Relaxed structures from a DFT study of Zn on Si's site near the interface of amorphous SiO2 on amorphous InGaZnO4

They can include metastable forms and reference structures, such as a clean host or a free molecule. Learned potentials proposed many of the starting structures, and made any amorphous part.

A periodic cell (Ga20In20O150Si34Zn21, charge -2), relaxed in r2SCAN:
245
Lattice="11 0 0 0 11 0 0 0 26.3236" pbc="T T T"
Si 9.312 10.08 0.123
O 7.636 9.884 0.235
O 4.61 10.261 0.223
O 6.702 1.826 0.515
O 1.561 7.445 0.544
Zn 8.787 2.071 0.643
O 4.616 3.671 0.614
Zn 0.463 5.782 0.592
Ga 6.246 0.057 0.691
O 9.752 0.497 0.668
O 2.072 2.458 0.712
O 1.955 10.357 0.802
In 5.321 5.748 0.863
O 6.58 7.418 1.038
O 10.03 8.941 1.07
O 9.573 5.929 1.216
In 8.549 7.588 1.768
Ga 0.931 8.747 1.843
Zn 2.976 3.828 1.936
In 1.817 0.983 2.177
O 9.021 3.229 2.183
O 1.079 4.708 2.196
O 6.038 10.76 2.49
Zn 4.568 9.394 2.575
O 4.278 5.412 2.661
Ga 10.665 3.631 2.849
O 2.747 8.472 2.803
O 0.073 7.52 3.1
O 0.708 10.25 3.145
O 5.983 2.837 3.185
O 3.463 10.948 3.29
O 0.43 2.039 3.351
O 3.125 2.542 3.435
Zn 7.836 2.479 3.466
O 8.166 8.546 3.582
Zn 3.678 7.01 3.733
Ga 5.522 4.512 3.759
Zn 7.393 10.279 3.832
O 6.987 5.621 3.887
Zn 0.835 5.909 3.853
In 5.009 1.184 3.977
Ga 2.238 9.827 4.126
O 8.537 0.826 4.227
O 5.142 8.247 4.236
O 10.359 4.548 4.49
In 10.621 0.605 4.649
In 9.956 8.164 4.721
Zn 6.833 7.419 4.798
O 2.428 6.147 4.929
Ga 2.532 2.204 5.149
In 8.391 4.956 5.34
O 6.171 10.896 5.275
O 1.723 0.557 5.4
O 4.756 4.578 5.438
O 7.292 3.164 5.582
O 2.62 9.006 5.69
O 10.488 9.835 5.741
O 8.563 6.98 5.793
O 4.232 1.867 5.895
Zn 5.05 9.314 5.951
O 0.172 7.006 6.089
In 7.903 1.227 6.338
O 10.094 1.864 6.302
O 1.854 3.556 6.271
Zn 10.848 3.66 6.302
Ga 3.151 4.978 6.274
Ga 1.879 7.514 6.49
Ga 5.643 3.518 6.716
O 6.208 7.955 6.961
In 1.991 10.48 7.245
O 9.43 4.789 7.263
O 2.997 6.383 7.437
Ga 10 6.626 7.492
O 4.236 10.141 7.547
O 8.142 10.528 7.522
Ga 4.495 0.965 7.635
O 6.122 1.838 7.59
Zn 10.017 9.822 7.62
O 6.578 4.923 7.654
O 3.996 3.898 7.88
Ga 7.505 8.838 7.907
O 2.735 1.259 8.207
O 1.554 8.613 8.162
Zn 10.346 1.657 8.327
O 9.203 8.114 8.265
O 8.482 2.235 8.439
Ga 2.378 3.038 8.418
Zn 5.663 6.611 8.36
O 0.3 10.987 8.448
Ga 7.952 4.039 8.585
O 0.542 3.249 8.739
O 0.352 6.151 8.768
Ga 6.822 1.471 9.382
In 2.273 6.968 9.389
O 4.343 7.627 9.474
O 6.843 9.072 9.63
O 5.032 0.706 9.656
Ga 10.765 4.674 9.658
In 4.76 9.606 9.731
Zn 4.83 4.101 9.817
O 6.616 3.301 9.906
O 8.932 4.913 9.91
Zn 0.905 9.647 9.975
O 3.113 3.045 10.22
O 6.271 6.101 10.415
O 3.467 5.561 10.557
O 2.828 10.109 10.697
O 7.666 0.698 10.822
In 3.117 1.121 10.912
In 8.347 9.651 10.939
O 10.305 10.338 10.861
O 1.373 8.001 11.081
Ga 7.915 5.841 11.215
O 0.515 4.975 11.322
Ga 4.768 6.728 11.307
O 9.762 2.524 11.419
Zn 2.35 4.274 11.51
O 8.953 7.294 11.668
Ga 10.567 0.903 11.842
In 7.733 2.636 11.812
O 1.266 1.607 11.937
O 4.766 8.511 12.009
O 5.708 2.473 12.301
In 0.141 6.912 12.363
Zn 10.552 3.851 12.626
O 7.602 4.627 12.568
In 2.702 8.935 12.716
O 7.588 9.495 12.875
O 3.596 1.055 12.981
O 4.566 5.708 13.038
O 9.908 0.06 13.42
O 2.442 4.169 13.431
O 2.196 6.861 13.38
Si 5.082 1.516 13.483
Ga 5.755 9.185 13.526
Zn 8.507 7.881 13.559
O 5.919 0.131 13.675
O 10.247 5.514 13.667
O 10.402 8.402 13.696
O 1.359 10.172 13.709
Zn 7.896 0.206 13.856
In 5.939 4.205 13.883
Si 3.124 5.613 13.889
In 1.92 2.028 13.958
O 8.206 2.123 14.021
O 10.851 2.673 14.123
Si 10.836 9.898 14.144
O 6.611 7.686 14.325
O 4.077 9.164 14.482
O 4.996 2.545 14.696
Si 9.469 2.562 14.982
Si 9.77 5.492 15.22
O 8.632 6.669 15.394
O 6.397 5.253 15.518
O 3.478 5.607 15.457
O 9.136 4.046 15.552
Si 6.971 6.714 15.596
O 10.418 10.044 15.716
O 2.111 2.016 15.923
Si 4.05 9.624 16.066
O 9.709 1.544 16.203
O 0.018 5.809 16.168
O 5.455 10.392 16.272
O 2.769 10.525 16.4
O 7.939 10.694 16.465
Si 9.532 0.006 16.675
O 4.405 3.67 17.018
Si 3.615 5.044 17.004
O 6.576 7.432 16.977
Si 2.527 1.002 17.084
O 4.096 8.385 17.087
Si 6.525 0.118 17.233
O 6.321 1.704 17.203
O 2.081 4.894 17.514
Si 0.621 5.555 17.65
O 3.858 1.353 17.92
Si 5.048 2.492 17.944
O 4.477 6.055 17.935
Si 5.203 7.479 17.864
O 1.312 0.911 18.144
O 9.961 10.808 18.206
O 0.718 7.01 18.345
O 10.589 4.633 18.487
O 6.465 10.548 18.754
Si 10.984 0.791 19.022
O 10.159 2.159 19.2
O 5.539 2.974 19.341
O 5.704 8.106 19.269
Si 10.401 3.647 19.767
Si 1.096 7.407 19.86
O 2.635 7.922 19.888
Si 5.817 9.605 19.907
O 3.079 4.906 20.345
O 4.282 9.945 20.311
O 0.166 8.64 20.354
O 0.361 0.223 20.478
O 0.748 3.6 20.639
Zn 4.829 4.161 20.603
O 9.123 4.093 20.677
O 0.834 6.181 20.868
Si 3.35 8.826 21.027
Si 1.731 4.812 21.111
O 5.767 5.788 21.186
O 6.626 9.694 21.309
Si 0.63 9.87 21.299
O 2.167 9.656 21.768
O 4.158 7.871 22.06
Si 8.707 4.021 22.236
O 4.678 3.184 22.282
Si 5.095 6.549 22.363
O 6.013 0.937 22.626
O 7.402 3.156 22.554
O 1.836 4.682 22.736
O 10.789 9.919 22.658
Si 6.701 10.504 22.746
Si 5.921 2.529 22.947
O 8.485 5.519 22.878
O 8.823 8.171 22.878
O 10.026 3.465 23.026
O 8.304 10.743 22.979
O 6.34 7.148 23.338
Si 7.963 6.926 23.422
Si 9.392 9.627 23.356
O 4.295 5.638 23.48
Si 2.877 4.995 23.895
O 6.096 9.762 24.052
O 5.788 2.682 24.601
Si 10.502 3.39 24.563
O 0.681 2.299 24.772
O 2.923 3.647 24.832
O 2.243 6.244 24.792
O 9.693 9.669 24.939
O 8.09 6.961 25.06
O 2.778 9.03 25.078
O 2.905 0.849 25.152
O 10.841 4.848 25.255
Si 2.182 2.318 25.406
O 9.105 3.063 25.374
In 6.227 8.296 25.432
Si 2.715 7.504 25.68
In 8.736 5.126 25.856
Si 3.066 10.409 25.922
Si 5.919 3.113 26.12
O 4.285 7.231 26.11
O 6.82 4.493 26.315

A periodic cell (Ga20In20O150Si34Zn21, charge -1, net moment 1 μB), relaxed in r2SCAN:
245
Lattice="11 0 0 0 11 0 0 0 26.3236" pbc="T T T"
O 4.791 10.312 0.028
O 6.915 4.544 0.052
Si 9.337 10.084 0.1
O 7.648 9.97 0.194
O 9.809 0.547 0.446
O 1.535 7.503 0.513
O 6.791 1.898 0.594
Zn 8.893 2.148 0.631
O 4.689 3.732 0.637
Zn 0.438 5.801 0.574
O 2.193 2.532 0.733
Ga 6.31 0.149 0.756
O 2.153 10.458 0.817
In 5.397 5.805 0.903
O 9.525 6.054 0.954
O 6.608 7.499 1.148
O 10.01 9.036 1.173
In 8.6 7.589 1.866
Ga 0.911 8.717 1.905
Zn 3.014 3.892 1.983
In 1.91 1.02 2.191
O 9.062 3.243 2.21
O 1.059 4.749 2.197
O 6.041 10.749 2.512
O 4.306 5.423 2.681
Zn 4.607 9.365 2.713
O 2.718 8.459 2.841
Ga 10.704 3.623 2.881
O 10.97 7.477 3.091
O 0.735 10.251 3.129
O 5.993 2.839 3.207
O 0.46 2.019 3.334
O 3.507 10.934 3.35
O 3.138 2.548 3.455
Zn 7.852 2.482 3.457
O 8.155 8.54 3.664
Ga 5.544 4.517 3.789
Zn 3.664 6.993 3.757
O 7.01 5.625 3.92
Zn 0.807 5.912 3.905
Zn 7.403 10.28 3.876
In 5.033 1.196 4.031
O 8.547 0.828 4.229
Ga 2.236 9.845 4.157
O 5.133 8.218 4.291
O 10.372 4.529 4.522
In 10.632 0.612 4.653
In 9.948 8.169 4.779
O 2.417 6.133 4.944
Zn 6.831 7.4 4.88
Ga 2.544 2.207 5.176
O 6.174 10.887 5.301
O 1.732 0.559 5.407
In 8.4 4.93 5.376
O 4.759 4.58 5.457
O 7.284 3.152 5.602
O 2.626 9.008 5.712
O 8.583 6.952 5.849
O 10.534 9.842 5.756
O 4.239 1.877 5.929
Zn 5.038 9.312 5.993
O 0.18 6.999 6.1
O 10.098 1.855 6.315
O 1.859 3.555 6.291
Ga 3.154 4.98 6.295
In 7.913 1.233 6.363
Zn 10.858 3.65 6.351
Ga 1.881 7.522 6.517
Ga 5.636 3.511 6.743
O 6.216 7.946 6.971
O 9.435 4.772 7.294
In 1.986 10.482 7.264
O 3.005 6.389 7.451
Ga 9.989 6.62 7.501
O 8.154 10.512 7.508
O 6.121 1.828 7.617
Zn 10.024 9.821 7.636
O 4.229 10.142 7.577
Ga 4.491 0.964 7.677
O 6.579 4.918 7.669
O 3.995 3.902 7.903
Ga 7.509 8.835 7.927
O 2.724 1.263 8.22
O 1.545 8.613 8.175
O 9.209 8.117 8.284
Zn 10.341 1.653 8.354
Ga 2.374 3.042 8.438
Zn 5.654 6.605 8.377
O 8.478 2.228 8.459
O 0.299 10.989 8.47
Ga 7.945 4.032 8.611
O 0.535 3.252 8.748
O 0.35 6.149 8.771
Ga 6.809 1.469 9.407
In 2.263 6.968 9.403
O 4.333 7.628 9.486
O 6.834 9.079 9.639
O 5.014 0.709 9.684
Ga 10.752 4.679 9.663
Zn 4.821 4.101 9.845
In 4.749 9.606 9.761
O 6.607 3.298 9.928
O 8.92 4.921 9.928
Zn 0.886 9.649 9.991
O 3.101 3.045 10.239
O 6.25 6.09 10.429
O 3.446 5.563 10.575
O 2.808 10.11 10.713
O 7.644 0.695 10.848
In 3.086 1.122 10.934
O 10.283 10.338 10.876
In 8.329 9.648 10.964
O 1.35 8 11.092
Ga 7.895 5.842 11.23
O 0.495 4.984 11.332
Ga 4.749 6.729 11.317
O 9.732 2.527 11.425
Zn 2.325 4.273 11.522
O 8.922 7.303 11.685
Ga 10.537 0.908 11.85
In 7.706 2.635 11.835
O 1.235 1.617 11.949
O 4.747 8.515 12.01
O 5.676 2.497 12.332
In 0.11 6.918 12.371
Zn 10.524 3.859 12.62
O 7.582 4.632 12.588
In 2.671 8.93 12.708
O 7.556 9.498 12.896
O 3.558 1.074 13.007
O 4.538 5.715 13.054
O 9.879 0.067 13.432
O 2.416 4.167 13.446
O 2.164 6.86 13.399
Si 5.046 1.53 13.507
Ga 5.722 9.195 13.529
Zn 8.473 7.887 13.577
O 5.882 0.143 13.679
O 10.214 5.521 13.674
O 10.372 8.406 13.711
O 1.335 10.177 13.7
Zn 7.862 0.201 13.892
In 5.911 4.212 13.89
Si 3.095 5.612 13.897
In 1.881 2.038 13.975
O 8.171 2.127 14.03
O 10.819 2.697 14.129
Si 10.816 9.904 14.141
O 6.562 7.7 14.354
O 4.028 9.159 14.469
O 4.954 2.556 14.726
Si 9.435 2.58 14.977
Si 9.723 5.498 15.218
O 8.588 6.676 15.399
O 6.35 5.257 15.538
O 3.45 5.587 15.469
O 9.086 4.056 15.559
Si 6.927 6.718 15.609
O 10.423 10.062 15.723
O 2.012 1.982 15.956
Si 3.996 9.612 16.047
O 9.684 1.57 16.206
O 10.961 5.807 16.184
O 5.399 10.392 16.236
O 7.907 10.717 16.331
O 2.705 10.49 16.408
Si 9.498 0.025 16.631
Si 3.577 5.049 17.016
O 6.549 7.419 17.008
Si 6.509 0.106 17.144
Si 2.436 0.955 17.098
O 6.271 1.693 17.148
O 4.371 3.675 17.093
O 4.073 8.381 17.075
O 2.04 4.913 17.527
Si 0.588 5.591 17.651
O 3.789 1.314 17.909
Si 4.988 2.42 17.901
Si 5.166 7.486 17.874
O 4.423 6.067 17.957
O 1.251 0.838 18.2
O 9.838 10.836 18.185
O 0.736 7.074 18.288
O 10.574 4.705 18.561
O 6.526 10.525 18.655
Si 10.88 0.773 19.027
O 10.13 2.192 19.2
O 5.545 2.774 19.347
O 5.669 8.129 19.283
O 2.706 8.144 19.736
Si 10.34 3.673 19.79
Si 1.244 7.451 19.766
Si 5.874 9.652 19.853
O 2.954 3.993 20.066
O 4.375 10.093 20.295
O 0.227 8.516 20.44
O 0.145 0.146 20.484
Zn 4.769 3.9 20.563
O 9.077 4.12 20.733
O 1.309 6.121 20.659
O 0.614 3.622 20.765
O 4.728 5.743 20.813
Si 3.37 9.006 20.947
Si 1.845 4.634 21.02
O 6.746 9.778 21.205
Si 0.594 9.84 21.308
O 2.174 9.827 21.662
O 4.096 8.007 22.006
Si 4.922 6.597 22.132
O 4.952 3.192 22.298
Si 8.814 3.943 22.323
O 6.504 6.929 22.317
O 7.585 2.974 22.634
O 2.15 4.708 22.607
O 10.832 9.808 22.714
Si 6.76 10.378 22.736
O 6.066 0.826 22.84
O 8.903 8.016 22.867
O 10.18 3.439 23.032
Si 6.092 2.436 23.058
O 8.525 5.392 23.09
O 8.346 10.602 23.061
Si 7.816 6.878 23.21
Si 9.432 9.467 23.397
O 4.446 5.775 23.484
O 6.137 9.35 23.804
Si 3.015 5.099 23.89
Si 10.603 3.45 24.593
O 5.888 2.715 24.67
O 2.326 6.349 24.72
O 0.796 2.388 24.825
O 3.028 3.755 24.827
O 7.505 6.921 24.819
O 9.699 9.431 24.988
O 3.03 0.952 25.133
O 2.839 9.103 25.079
O 10.915 4.952 25.171
Si 2.306 2.412 25.431
O 9.185 3.164 25.37
In 8.698 5.27 25.58
In 6.155 8.47 25.615
Si 2.734 7.581 25.693
Si 3.182 10.496 25.887
Si 6.011 3.177 26.191
O 4.279 7.291 26.204

A periodic cell (Ga20In20O150Si34Zn21), relaxed in r2SCAN:
245
Lattice="11 0 0 0 11 0 0 0 26.3236" pbc="T T T"
Si 9.322 10.03 0.024
O 7.633 9.965 0.139
O 9.809 0.517 0.185
O 6.964 4.546 0.211
O 6.803 1.887 0.624
Zn 8.934 2.102 0.584
O 4.685 3.752 0.607
Zn 0.438 5.816 0.576
O 1.511 7.557 0.587
Ga 6.316 0.139 0.759
O 2.182 2.549 0.755
O 9.539 6.099 0.921
O 2.235 10.51 0.853
In 5.418 5.826 0.961
O 6.675 7.487 1.109
O 9.988 9.083 1.187
In 8.637 7.595 1.917
Zn 3.003 3.917 2.006
Ga 0.872 8.725 1.976
In 1.951 1.039 2.233
O 9.104 3.189 2.16
O 1.053 4.771 2.201
O 6.028 10.728 2.504
O 4.3 5.424 2.699
Zn 4.584 9.373 2.769
Ga 10.714 3.62 2.88
O 2.682 8.471 2.891
O 10.897 7.481 3.112
O 0.731 10.275 3.14
O 5.997 2.848 3.196
O 0.482 2.031 3.358
Zn 7.859 2.483 3.413
O 3.513 10.942 3.404
O 3.152 2.562 3.467
O 8.136 8.545 3.695
Ga 5.546 4.517 3.81
Zn 3.641 6.995 3.782
O 7.011 5.63 3.919
Zn 0.768 5.923 3.935
Zn 7.395 10.289 3.885
In 5.046 1.213 4.051
O 8.545 0.838 4.217
Ga 2.219 9.87 4.202
O 5.119 8.207 4.302
O 10.348 4.525 4.513
In 10.627 0.625 4.667
In 9.916 8.181 4.831
O 2.393 6.128 4.95
Zn 6.815 7.394 4.904
Ga 2.548 2.213 5.19
O 6.168 10.89 5.306
O 1.733 0.565 5.424
In 8.385 4.928 5.396
O 4.756 4.593 5.469
O 7.265 3.154 5.599
O 2.632 9.011 5.739
O 10.572 9.847 5.765
O 4.244 1.892 5.942
O 8.566 6.946 5.877
Zn 5.024 9.312 6.003
O 0.171 6.996 6.111
O 10.09 1.864 6.32
O 1.855 3.559 6.295
Ga 3.144 4.984 6.303
In 7.911 1.247 6.366
Zn 10.859 3.655 6.356
Ga 1.869 7.529 6.535
Ga 5.628 3.515 6.755
O 6.213 7.948 6.966
O 9.439 4.77 7.302
In 1.993 10.487 7.286
O 2.998 6.393 7.456
Ga 9.994 6.615 7.527
O 8.174 10.502 7.465
O 6.126 1.832 7.629
Zn 10.039 9.827 7.644
O 4.236 10.149 7.591
Ga 4.498 0.969 7.691
O 6.589 4.921 7.668
O 3.994 3.909 7.911
Ga 7.517 8.837 7.906
O 2.733 1.268 8.232
O 1.541 8.616 8.19
O 9.216 8.123 8.29
Zn 10.342 1.659 8.364
Zn 5.672 6.607 8.381
O 8.48 2.23 8.465
Ga 2.379 3.044 8.454
O 0.304 10.999 8.481
Ga 7.953 4.036 8.616
O 0.542 3.25 8.755
O 0.357 6.147 8.785
Ga 6.811 1.479 9.422
In 2.276 6.964 9.411
O 4.345 7.629 9.485
O 6.848 9.1 9.617
O 5.024 0.714 9.7
Ga 10.768 4.672 9.68
Zn 4.826 4.103 9.849
In 4.764 9.607 9.764
O 6.614 3.311 9.932
O 8.936 4.914 9.939
Zn 0.899 9.647 9.995
O 3.112 3.047 10.251
O 6.284 6.118 10.425
O 3.475 5.562 10.585
O 2.824 10.113 10.719
O 7.668 0.708 10.855
In 3.106 1.124 10.946
In 8.354 9.654 10.926
O 10.309 10.342 10.892
O 1.368 8.003 11.089
Ga 7.923 5.861 11.231
O 0.527 4.984 11.338
Ga 4.777 6.739 11.31
O 9.767 2.528 11.431
Zn 2.354 4.275 11.54
O 8.959 7.317 11.678
In 7.739 2.666 11.822
Ga 10.57 0.908 11.863
O 1.264 1.623 11.973
O 4.782 8.524 11.999
O 5.712 2.498 12.33
In 0.128 6.924 12.367
Zn 10.571 3.85 12.627
O 7.595 4.653 12.587
In 2.697 8.934 12.693
O 7.579 9.509 12.855
O 3.589 1.074 13.018
O 4.562 5.737 13.067
O 2.178 6.872 13.382
O 9.919 0.07 13.454
Si 5.081 1.534 13.502
O 2.448 4.177 13.47
Ga 5.766 9.198 13.514
Zn 8.513 7.918 13.565
O 5.917 0.148 13.697
O 10.218 5.519 13.654
O 10.403 8.408 13.733
O 1.375 10.174 13.71
Zn 7.902 0.226 13.799
In 5.936 4.23 13.883
Si 3.112 5.637 13.893
In 1.917 2.036 13.998
O 8.207 2.14 14.021
O 10.857 2.699 14.148
Si 10.859 9.905 14.161
O 6.649 7.732 14.373
O 4.072 9.133 14.449
O 4.975 2.57 14.713
Si 9.464 2.578 14.983
Si 9.771 5.488 15.209
O 8.656 6.668 15.45
O 6.37 5.29 15.533
O 3.43 5.667 15.479
O 9.127 4.055 15.573
Si 6.997 6.732 15.622
O 10.498 10.073 15.751
O 1.98 1.929 15.993
Si 4.05 9.568 16.024
O 0.074 5.763 16.116
O 9.691 1.566 16.214
O 5.466 10.313 16.233
O 2.778 10.463 16.403
O 7.977 10.648 16.4
Si 9.553 0.021 16.652
O 6.326 1.661 17.007
O 4.372 3.682 16.957
Si 3.632 5.085 16.987
O 6.616 7.434 17.028
O 4.101 8.33 17.048
Si 6.558 0.075 17.12
Si 2.498 0.912 17.102
O 2.129 4.945 17.62
Si 0.664 5.621 17.599
Si 5.062 2.443 17.721
O 3.869 1.337 17.86
Si 5.219 7.483 17.857
O 4.514 6.042 17.959
O 0.771 7.125 18.201
O 9.926 10.874 18.212
O 1.404 0.728 18.295
O 10.633 4.791 18.536
O 6.5 10.576 18.668
Si 10.989 0.778 19.046
O 10.363 2.257 19.139
O 5.662 2.909 19.11
O 5.652 8.148 19.288
Si 10.537 3.724 19.739
Si 1.205 7.601 19.66
O 2.694 8.227 19.664
Si 5.868 9.676 19.849
O 0.179 8.687 20.253
O 4.373 10.127 20.331
O 0.136 0.258 20.572
O 0.958 3.753 20.564
O 3.376 4.697 20.59
Zn 4.92 3.208 20.664
O 9.283 4.083 20.716
O 4.461 5.672 20.722
O 1.227 6.36 20.709
Si 3.329 9.047 20.915
Si 1.812 4.955 21.177
O 6.738 9.804 21.201
Si 0.543 9.882 21.295
O 2.126 9.827 21.656
O 4.007 7.971 21.949
Si 4.767 6.557 22.124
O 6.371 6.719 22.169
Si 8.852 3.889 22.266
O 4.896 3.071 22.438
O 7.576 2.928 22.482
O 10.769 9.658 22.675
O 1.854 4.896 22.771
O 8.746 7.939 22.776
Si 6.755 10.325 22.759
O 6.095 0.785 22.969
O 10.199 3.398 23.015
O 8.482 5.333 22.976
Si 6.155 2.399 23.138
Si 7.691 6.765 23.111
O 8.336 10.529 23.1
O 4.28 5.724 23.421
Si 9.37 9.33 23.375
O 6.109 9.219 23.733
Si 2.869 5.135 23.998
Si 10.575 3.45 24.595
O 6.053 2.826 24.701
O 7.354 6.788 24.712
O 2.965 3.749 24.823
O 0.754 2.38 24.861
O 2.304 6.378 24.875
O 9.631 9.215 24.965
O 3.019 0.977 25.12
O 2.83 9.126 25.113
O 10.895 4.954 25.16
O 9.135 3.188 25.334
Si 2.265 2.405 25.461
In 8.668 5.287 25.598
In 6.165 8.462 25.614
Si 2.731 7.641 25.803
Si 3.209 10.533 25.892
Si 6.058 3.202 26.262
O 4.281 7.332 26.276
O 4.831 10.344 26.27

A periodic cell (Ga20In20O150Si34Zn21), relaxed in r2SCAN:
245
Lattice="11 0 0 0 11 0 0 0 26.3236" pbc="T T T"
O 4.798 10.314 0.017
O 6.921 4.549 0.052
Si 9.331 10.073 0.093
O 7.641 9.967 0.185
O 9.804 0.545 0.389
O 6.791 1.895 0.543
O 1.532 7.511 0.512
Zn 8.903 2.15 0.605
O 4.687 3.734 0.6
Zn 0.435 5.814 0.609
O 2.2 2.545 0.745
Ga 6.311 0.151 0.756
O 2.163 10.476 0.819
In 5.392 5.804 0.904
O 9.522 6.067 0.966
O 6.606 7.495 1.141
O 10.001 9.047 1.187
In 8.593 7.596 1.883
Ga 0.906 8.717 1.919
Zn 3.003 3.904 2.004
In 1.919 1.025 2.203
O 9.067 3.235 2.188
O 1.056 4.754 2.212
O 6.044 10.759 2.509
O 4.303 5.416 2.676
Zn 4.61 9.37 2.725
O 2.712 8.461 2.842
Ga 10.7 3.621 2.884
O 10.961 7.477 3.097
O 0.737 10.255 3.132
O 5.997 2.844 3.192
O 0.46 2.02 3.336
Zn 7.856 2.483 3.444
O 3.512 10.935 3.359
O 3.141 2.549 3.462
O 8.147 8.543 3.678
Ga 5.548 4.517 3.792
Zn 3.659 6.992 3.755
O 7.011 5.629 3.923
Zn 0.793 5.913 3.927
Zn 7.402 10.287 3.879
In 5.036 1.206 4.033
O 8.548 0.834 4.227
Ga 2.237 9.847 4.162
O 5.129 8.217 4.287
O 10.36 4.525 4.524
In 10.633 0.615 4.657
In 9.945 8.173 4.789
O 2.417 6.135 4.946
Zn 6.825 7.399 4.891
Ga 2.547 2.21 5.184
O 6.171 10.891 5.301
O 1.733 0.563 5.41
In 8.393 4.93 5.385
O 4.759 4.582 5.457
O 7.276 3.151 5.601
O 2.63 9.011 5.717
O 10.538 9.845 5.761
O 4.244 1.884 5.934
O 8.585 6.951 5.861
Zn 5.031 9.313 5.989
O 0.182 7 6.103
O 10.094 1.857 6.319
O 1.858 3.558 6.293
Ga 3.153 4.982 6.296
In 7.909 1.234 6.361
Zn 10.858 3.651 6.354
Ga 1.884 7.524 6.519
Ga 5.631 3.508 6.743
O 6.212 7.943 6.962
O 9.434 4.77 7.301
In 1.987 10.486 7.265
O 3.007 6.391 7.453
Ga 9.986 6.623 7.503
O 8.152 10.514 7.509
O 6.123 1.827 7.625
Zn 10.022 9.827 7.639
O 4.233 10.144 7.58
Ga 4.494 0.965 7.68
O 6.576 4.912 7.676
O 3.994 3.904 7.907
Ga 7.507 8.834 7.914
O 2.73 1.262 8.226
O 1.55 8.617 8.183
O 9.207 8.121 8.289
Zn 10.343 1.656 8.352
Ga 2.377 3.04 8.445
Zn 5.648 6.604 8.368
O 8.479 2.225 8.469
O 0.301 10.992 8.473
Ga 7.947 4.029 8.612
O 0.538 3.251 8.752
O 0.346 6.154 8.776
Ga 6.815 1.461 9.412
In 2.264 6.963 9.403
O 4.335 7.624 9.489
O 6.829 9.076 9.627
O 5.02 0.706 9.697
Ga 10.754 4.678 9.662
Zn 4.823 4.106 9.839
In 4.746 9.604 9.753
O 6.606 3.291 9.94
O 8.921 4.912 9.936
Zn 0.893 9.643 9.982
O 3.108 3.043 10.246
O 6.25 6.085 10.429
O 3.446 5.563 10.582
O 2.813 10.11 10.726
O 7.647 0.693 10.868
In 3.102 1.121 10.942
In 8.335 9.626 10.938
O 10.285 10.326 10.865
O 1.354 8.001 11.095
Ga 7.898 5.849 11.223
O 0.501 4.98 11.332
Ga 4.75 6.728 11.313
O 9.741 2.524 11.419
Zn 2.331 4.27 11.526
O 8.926 7.31 11.677
Ga 10.538 0.899 11.827
In 7.714 2.656 11.818
O 1.239 1.599 11.946
O 4.743 8.506 12.018
O 5.686 2.517 12.373
In 0.113 6.915 12.365
Zn 10.528 3.855 12.614
O 7.595 4.644 12.591
In 2.666 8.927 12.706
O 7.549 9.488 12.87
O 3.57 1.101 13.029
O 4.547 5.71 13.063
O 9.886 0.067 13.419
O 2.168 6.854 13.401
Si 5.062 1.528 13.532
O 2.428 4.156 13.455
Ga 5.722 9.188 13.521
Zn 8.476 7.891 13.57
O 5.889 0.135 13.685
O 10.211 5.517 13.663
O 10.373 8.403 13.708
O 1.338 10.175 13.72
Zn 7.874 0.212 13.798
In 5.936 4.224 13.891
Si 3.1 5.607 13.895
In 1.861 2.023 13.965
O 8.172 2.128 14.019
O 10.818 2.699 14.133
Si 10.813 9.902 14.14
O 6.574 7.715 14.37
O 4.03 9.167 14.474
O 5.023 2.541 14.772
Si 9.43 2.577 14.973
Si 9.724 5.492 15.206
O 8.595 6.672 15.4
O 3.45 5.589 15.474
O 9.081 4.054 15.556
O 6.34 5.268 15.552
Si 6.939 6.724 15.617
O 10.393 10.059 15.717
O 2.02 1.966 15.95
Si 3.986 9.614 16.048
O 9.671 1.568 16.207
O 10.973 5.798 16.163
O 5.357 10.445 16.256
O 2.678 10.461 16.428
O 7.878 10.73 16.354
Si 9.473 0.023 16.627
Si 3.574 5.072 17.017
O 6.571 7.422 17.024
Si 2.395 0.929 17.094
O 4.351 3.683 17.13
O 4.096 8.383 17.074
Si 6.494 0.105 17.165
O 6.243 1.709 17.217
O 2.046 4.941 17.551
Si 0.583 5.603 17.635
O 3.738 1.304 17.932
Si 4.919 2.405 17.907
Si 5.184 7.489 17.875
O 4.438 6.068 17.968
O 1.215 0.827 18.195
O 9.808 10.824 18.185
O 0.706 7.086 18.278
O 10.58 4.695 18.537
O 6.508 10.523 18.672
Si 10.848 0.753 19.028
O 10.111 2.181 19.203
O 5.666 8.116 19.3
O 5.484 2.73 19.387
Si 1.233 7.457 19.748
O 2.693 8.155 19.721
Si 10.352 3.665 19.761
Si 5.87 9.641 19.868
O 2.964 3.943 20.053
O 4.372 10.089 20.31
O 0.121 0.129 20.484
Zn 4.751 3.92 20.544
O 0.216 8.497 20.455
O 1.333 6.108 20.619
O 0.654 3.599 20.717
O 9.124 4.138 20.73
O 4.666 5.728 20.826
Si 3.351 9.008 20.941
Si 1.859 4.635 21.004
O 6.748 9.771 21.212
Si 0.576 9.829 21.315
O 2.159 9.825 21.662
O 4.075 7.989 21.992
Si 4.907 6.597 22.149
O 5.121 3.262 22.237
Si 8.876 3.952 22.321
O 6.49 6.905 22.297
O 7.694 2.912 22.618
O 2.171 4.702 22.583
O 10.819 9.797 22.722
Si 6.757 10.366 22.743
O 6.076 0.831 22.826
O 8.883 8.007 22.846
O 10.254 3.492 23.026
Si 6.199 2.428 23.051
O 8.512 5.382 23.073
O 8.337 10.589 23.085
Si 7.805 6.866 23.2
Si 9.422 9.446 23.406
O 4.437 5.749 23.475
O 6.109 9.341 23.795
Si 2.988 5.112 23.898
O 5.911 2.765 24.624
Si 10.621 3.469 24.607
O 2.313 6.38 24.69
O 0.796 2.39 24.844
O 3.013 3.762 24.816
O 7.489 6.911 24.803
O 9.685 9.381 24.993
O 3.042 0.968 25.135
O 2.836 9.117 25.078
O 10.929 4.963 25.199
O 9.182 3.179 25.338
Si 2.307 2.417 25.448
In 8.702 5.284 25.598
In 6.15 8.474 25.622
Si 2.726 7.596 25.691
Si 3.187 10.508 25.889
Si 6.018 3.19 26.172
O 4.272 7.284 26.186
